First-principles data

- an extra F atom in amorphous TaN, in one cell, at the highest saddle of the easiest endless path, with nearby atoms Ta 2.07, N 2.21, N 2.22, N 2.22, Ta 2.22 Å away: r²SCAN (remark: a learned potential made the glass) Bader charge of F -0.75 e, rough partial volume of F 6.6 Å³, largest displacement of a host atom (one of N) 0.36 Å
- pristine Rh(111), F atom (bonded to 2 Rh of the surface) of reacted ClF3 (split into Cl (on Rh) and 3 × F (on Rh)), at a coverage of 1.01/nm²: r²SCAN on r²SCAN+rVV10 geometries (remark: other products may be lower) Bader charge of F (ground state) -0.61 e, Bader charge of F (with the core hole, counting its charge) -0.03 e, adsorbate's gain of Bader electrons with the core hole (which overstates the charge transfer) 0.47
- fluorinated monoclinic HfO2(-111), with 18.3 F per nm², surface F atom (bonded to 3 Hf; 1.4 Å below the surface's top heavy atom; one of 3 alike): r²SCAN on r²SCAN+rVV10 geometries (remark: the surface is metastable, as it has a lower form) Bader charge of F (ground state) -0.74 e, Bader charge of F (with the core hole, counting its charge) -0.02 e
- pristine Ru(0001), F atom (bonded to 3 Ru of the surface; one of 3 alike) of reacted SF6 (split into F3S (on Ru) and 3 × F (on Ru)), at a coverage of 0.99/nm²: r²SCAN on r²SCAN+rVV10 geometries (remark: other products may be lower) Bader charge of F (ground state) -0.66 e, Bader charge of F (with the core hole, counting its charge) -0.05 e, adsorbate's gain of Bader electrons with the core hole (which overstates the charge transfer) 0.47
- H/Si₀.₅Ge₀.₅(100)-(2×1) with two H per dimer, one on each atom, F atom (in F4S, which has no bond to the surface; bonded to S; F-S 1.56 Å; one of 2 alike) of reacted SF6 (split into F4S (with no bond to the surface) and 2 × F (on Si)), at a coverage of 0.82/nm²: r²SCAN on r²SCAN+rVV10 geometries (remark: one random arrangement of the alloy; other products may be lower; less sure, as electrons probably drifted into a level that the hole pulls down; a charge-transfer final state, so the main line may lie higher) Bader charge of F (with the core hole, counting its charge) 0.03 e, adsorbate's gain of Bader electrons with the core hole (which overstates the charge transfer) 0.41
- β-Si₃N₄(0001) slab terminated by 6.0 NH₂ and 6.0 NH per square nanometer of surface, F atom (bonded to Si of the surface; accepting an H bond from N) of reacted F2 (split into FH2N (with NH2 from the slab, with no bond to the surface) and F (on Si)), at a coverage of 0.67/nm²: r²SCAN on r²SCAN+rVV10 geometries (remark: other products may be lower) Bader charge of F (ground state) -0.87 e, Bader charge of F (with the core hole, counting its charge) -0.05 e, adsorbate's gain of Bader electrons with the core hole (which overstates the charge transfer) 0.17
- pristine Mo(110), F atom (in F4W; bonded to W) of the adsorbed product of the step WF5* → WF4* + F* (earlier: WF6 dissociates at its bond to F), at a coverage of 0.89/nm²: r²SCAN on r²SCAN+rVV10 geometries (remark: the product may have lower forms) Bader charge of F (ground state) -0.62 e, Bader charge of F (with the core hole, counting its charge) 0.01 e, adsorbate's gain of Bader electrons with the core hole (which overstates the charge transfer) 0.80
- a-InGaZnO₄ (6.9 OH/nm²), F atom (bonded to Zn and Ga of the surface) of reacted NF3 (split into FNO (with O from the slab, with no bond to the surface), F (on Ga and Zn) and F (on Ga)), at a coverage of 0.86/nm²: r²SCAN on r²SCAN+rVV10 geometries (remark: one small patch, and a learned potential made the glass; the surface is metastable, as it has a lower form; other products may be lower) Bader charge of F (ground state) -0.76 e, Bader charge of F (with the core hole, counting its charge) -0.02 e, adsorbate's gain of Bader electrons with the core hole (which overstates the charge transfer) 0.27
- α-cristobalite SiO₂(101) surface with 4.9 single silanol groups per nm², F atom (in F4HW; bonded to W; accepting an H bond from O; one of 4 alike) of the adsorbed product of the step O-WF5* + Si2H6 → O-WHF4* + SiH2(SiH3)F (earlier: WF6 binds at O-H and loses F as HF), at a coverage of 0.61/nm²: r²SCAN on r²SCAN+rVV10 geometries (remark: the product may have lower forms; less sure, as electrons probably drifted into a level that the hole pulls down) Bader charge of F (with the core hole, counting its charge) 0.03 e, adsorbate's gain of Bader electrons with the core hole (which overstates the charge transfer) 0.21
- Ge (germanium), monovacancy complexed with the fluorine interstitial, at the measured lattice, charge +1, atom: F with 1 Ge at 1.84 Å, part of the defect: r²SCAN Bader charge of F (ground state) -0.76 e
- bare NiAl(110), F atom (bonded to W, and to Al of the surface; F-W 2.18 Å, F-surface Al 1.80 Å; one of 2 alike) of intact adsorbed WF6, coverage 1.08 per nm²: r²SCAN on r²SCAN+rVV10 geometries (remark: partly dissociated, with a bond stretched by over 18%; may be in another magnetic state; at best metastable, as a reacted form is lower) Bader charge of F (ground state) -0.82 e, Bader charge of F (with the core hole, counting its charge) -0.09 e, adsorbate's gain of Bader electrons with the core hole (which overstates the charge transfer) 0.52
- a-Al₂O₃ (7.2 OH/nm²), F atom (bonded to Si; F-Si 1.63 Å) of intact adsorbed SiF4, at a coverage of 0.90/nm²: r²SCAN on r²SCAN+rVV10 geometries (remark: one small patch, and a learned potential made the glass; the surface is metastable, as it has a lower form; a bond of the surface opens) Bader charge of F (ground state) -0.84 e, Bader charge of F (with the core hole, counting its charge) 0.00 e, adsorbate's gain of Bader electrons with the core hole (which overstates the charge transfer) 0.10
- clean TiN(100) surface, F atom (in F5Mo; bonded to Mo) of the adsorbed product of the step MoF6 → MoF5* + F*, at a coverage of 0.86/nm²: r²SCAN on r²SCAN+rVV10 geometries (remark: the program warned about the relaxation's electronic state; may be in another magnetic state; the product may have lower forms) Bader charge of F (ground state) -0.62 e
- pristine W(110), F atom (bonded to Si) of intact adsorbed SiF4, at a coverage of 0.88/nm²: r²SCAN on r²SCAN+rVV10 geometries (remark: partly dissociated, with a bond stretched by over 18%; at best metastable, as a reacted form is lower) Bader charge of F (ground state) -0.83 e, Bader charge of F (with the core hole, counting its charge) -0.04 e, adsorbate's gain of Bader electrons with the core hole (which overstates the charge transfer) 0.59
- AlOs [#221], bound F–vacancy pair, with the vacancy on the Os site,, F at a site neighboring 2 Al: r²SCAN Bader charge of F -0.93 e, Bader volume of F 10.5 Å³
- bare m-ZrO₂(1̄11) surface, F atom (in F3Si; bonded to Si; one of 2 alike) of reacted SiF4 (split into F3Si (on O and Zr) and F (on Zr)), at a coverage of 0.75/nm²: r²SCAN on r²SCAN+rVV10 geometries (remark: other products may be lower) Bader charge of F (ground state) -0.82 e, Bader charge of F (with the core hole, counting its charge) 0.01 e, adsorbate's gain of Bader electrons with the core hole (which overstates the charge transfer) 0.16, range of the initial-state F 1s shifts over the like atoms (highest less lowest) 0.12 eV
- additional F atom in a-Ti₄₂Si₈N₅₀, in one cell, at the highest saddle of the easiest endless path, with nearby atoms Ti 2.01, Ti 2.03, Ti 2.07, N 2.30, Ti 2.49 Å away: r²SCAN (remark: a learned potential made the glass) Bader charge of F -0.81 e, rough partial volume of F 4.3 Å³, largest displacement of a host atom (one of N) 0.84 Å
- pristine Cu(111), F atom (bonded to N; one of 2 alike) of intact adsorbed NF2, at a coverage of 1.14/nm²: r²SCAN on r²SCAN+rVV10 geometries Bader charge of F (ground state) -0.38 e, Bader charge of F (with the core hole, counting its charge) 0.08 e, adsorbate's gain of Bader electrons with the core hole (which overstates the charge transfer) 0.68, range of the initial-state F 1s shifts over the like atoms (highest less lowest) 0.12 eV
- hydrogen-terminated silicon (111) with one hydrogen atom on each outermost silicon atom, F atom (bonded to Si of the surface; accepting an H bond from F) of reacted XeF2 (split into Xe (with no bond to the surface), F (on Si) and HF (with H from the slab, with no bond to the surface)), at a coverage of 0.87/nm²: r²SCAN on r²SCAN+rVV10 geometries (remark: other products may be lower) Bader charge of F (ground state) -0.87 e, Bader charge of F (with the core hole, counting its charge) -0.08 e, adsorbate's gain of Bader electrons with the core hole (which overstates the charge transfer) 0.17
- CaF₂ (calcium fluoride) [#225], native fluorine interstitial complexed with the hydrogen interstitial, charge 0, atom: F with 1 H at 1.00 Å, 8 F at 2.32 to 2.47 Å and 5 Ca at 2.63 to 2.85 Å, part of the defect: r²SCAN Bader charge of F (ground state) -0.82 e, change in the Bader charge of F (from the perfect crystal) 0.03 e
- RuAl [Pm-3m], F migration by the interstitial mechanism, at the highest saddle for diffusion in three dimensions, F next to 3 Al and 2 Ru: r²SCAN Bader charge of F -0.97 e, Bader volume of F 8.7 Å³
- clean AlN(101̄0) surface, F atom (in F3S; bonded to S; one of 3 alike) of reacted SF6 (split into F3S (on N) and 3 × F (on Al)), at a coverage of 1.08/nm²: r²SCAN on r²SCAN+rVV10 geometries (remark: other products may be lower) Bader charge of F (ground state) -0.67 e, range of the initial-state F 1s shifts over the like atoms (highest less lowest) 0.30 eV
- additional F atom in a-Mo₂C, 2.15, 2.16 and 2.37 Å from nearby molybdenum atoms, at one cell's lowest-energy site: r²SCAN (remark: a most stable site has a host atom moved to another place, and a lower one may have been missed; a learned potential made the glass) Bader charge of F -0.79 e, rough partial volume of F 7.9 Å³, largest displacement of a host atom (one of C) 1.74 Å
- bare cubic TaN(100), distorted, F atom (bonded to Ta of the surface; one of 2 alike) of reacted octafluorocyclobutane (split into C4F6 (on Ta) and 2 × F (on Ta)), coverage 0.65 per nm²: r²SCAN on r²SCAN+rVV10 geometries (remark: the thin slab distorts; the surface is metastable, as it has a lower form; other products may be lower) Bader charge of F (ground state) -0.70 e, Bader charge of F (with the core hole, counting its charge) 0.00 e, adsorbate's gain of Bader electrons with the core hole (which overstates the charge transfer) 0.35